DFT results

| formula | system | theory | remark | result |
|---|---|---|---|---|
| bare W(110) slab | reaction MoCp2H2 → MoH(C5H5)2* + H* (MoCp2H2 = bis(cyclopentadienyl)dihydridomolybdenum) at a full inhibitor layer of butanethiol (bound by BuSH → C4H9S* + ½ H2; 6.1 per nm²), less one molecule per cell,, 1.48 nm² cell, gas at 10 Pa | transition-state theory on r²SCAN+rVV10 | not checked against measurements; from a constrained structure, not a true saddle; other bonds change too; the inhibitors move aside, over an unknown barrier; the reference layer relaxed to a lower form; the top may be a constrained point on the way into the layer; with estimated vibrations | log10 of the prefactor of the reaction from the adsorbed state in s⁻¹ (250 °C) 12.1; log10 of the rate constant of the reaction from the adsorbed state in s⁻¹ (250 °C) -6.1 |
| bare Cu(111) slab | reaction Ru(tmm)(CO)3 → Ru(tmm)(CO)2* + CO* (Ru(tmm)(CO)3 = tricarbonyl(trimethylenemethane)ruthenium) at a full inhibitor layer of iodoethane (bound by EtI → C2H5* + I*; 2.7 per nm²), 1.48 nm² cell, gas at 10 Pa | transition-state theory on r²SCAN+rVV10 | not checked against measurements; from a constrained structure, not a true saddle; with estimated vibrations | log10 of the prefactor of the reaction from the adsorbed state in s⁻¹ (250 °C) 12.6; log10 of the rate constant of the reaction from the adsorbed state in s⁻¹ (250 °C) 0.5; log10 of the reverse rate constant in s⁻¹ (250 °C) 3.9; log10 of the forward rate per site in s⁻¹, ignoring the reverse reaction (250 °C) -9.5 |
| clean TiN(100) | reaction Ru(EtCp)(NC4H4) → Ru(EtCp)* + NC4H4* (Ru(EtCp)(NC4H4) = (ethylcyclopentadienyl)(pyrrolyl)ruthenium) at a full inhibitor layer of acetic acid (bound by AcOH → C2H3O2* + ½ H2; 5.6 per nm²), 1.78 nm² cell, gas at 10 Pa | transition-state theory on r²SCAN+rVV10 | not checked against measurements; a surface atom is drawn up, over an unknown barrier; from a constrained structure, not a true saddle; its electronic state is in doubt; the inhibitors move aside, over an unknown barrier; with estimated vibrations | log10 of the prefactor of the reaction from the adsorbed state in s⁻¹ (250 °C) 12.9; log10 of the rate constant of the reaction from the adsorbed state in s⁻¹ (250 °C) -44.0 |